Simulation summary

compound  space group  system  method  remark  result  observed
B2 LuAu  Pm-3m  -  DFT (PBEsol)  -  electron-phonon coupling constant λ 0.445; electrons' mean free path at 300 K 6.387 nm  -
rock-salt TaC  Fm-3m  at 10 GPa  DFT (PBEsol)  -  electron-phonon coupling constant λ 0.699; electrons' mean free path at 300 K 5.422 nm  TaC (Fm-3m) at ambient pressure: electron–phonon coupling constant 0.62
rock-salt ScP  -  -  DFT (PBEsol)  -  electron-phonon coupling constant λ 0.120; electrons' mean free path at 300 K 29.98 nm  -
rock-salt YSe  Fm-3m  -  r2SCAN meta-GGA  -  electron-phonon coupling constant λ 1.066; electrons' mean free path at 300 K 2.575 nm  -
fluorite-type PtAl2  Fm-3m  with the lattice vectors of PtGa2  r2SCAN meta-GGA  -  electron-phonon coupling constant λ 0.437; electrons' mean free path at 300 K 12.98 nm  -
LiAl  Fd-3m  with the lattice vectors of LiZn  DFT (PBEsol)  -  electron-phonon coupling constant λ 0.241; electrons' mean free path at 300 K 14.48 nm  -
fcc Pd  -  under 2 GPa pressure  r2SCAN meta-GGA  -  electron-phonon coupling constant λ 0.383; electrons' mean free path at 300 K 8.064 nm  -
Ti3Pt  Pm-3n  -  DFT (PBEsol)  -  electron-phonon coupling constant λ 0.692; electrons' mean free path at 300 K 1.876 nm  -
fcc Ca  Fm-3m  -3% biaxial strain in the (001) plane  r2SCAN meta-GGA  doubtful  electron-phonon coupling constant λ 0.135  -
Rb  Im-3m  at 4.5 GPa  r2SCAN meta-GGA  -  electron-phonon coupling constant λ 0.143; electrons' mean free path at 300 K 21.69 nm  -